DFT results

SevenNet-l3i5 (machine-learned potential) gives LaYScAlO6 (I-4) an E_f of -3.3 eV per atom.
DFT-PBEsol gives corundum-type Ti2O3 ((0001) plane strained biaxially by +3%) a relative change in the (0001) interplanar spacing of -3.142 %.
DFT-PBE gives InBN2 (P3m1) (remark: without LO-TO splitting) a highest phonon wavenumber at q = 0 (without LO–TO splitting) of 1182 1/cm.
HSE06@PBE gives MgZnGeO4 (I212121) (uniaxial strain ε = +2.4% along [010]) a calculated min. direct gap of 4.253 eV.
DFT-PBE predicts that NbRu2Ir (Fm-3m) has a density of states within about 0.2 eV of the Fermi energy of 2.057 states/eV per atom, an average Fermi velocity of 2.309 10⁵ m/s, an intraband plasma frequency ωp (isotropic average) of 5.931 eV and a direction-averaged ρλ of 5.253 10⁻¹⁶ Ω m².
optB88-vdW gives MgZn5O6 (P31m) a me* of 0.18 m_e.
DFT-PBE gives Hf2Ta2NbC5 (R-3m) ((0001) plane strained biaxially by -1%) a density of states within about 0.2 eV of the Fermi energy of 0.260 states/eV per atom, an E(ε) − E(0) of 4.436 meV atom⁻¹ and an average of the two in-plane principal stresses (tension taken as positive) of -6.282 GPa.
HSE06@PBE gives Hf2ZrO6 (P-3m1) a calculated min. direct gap of 5.610 eV.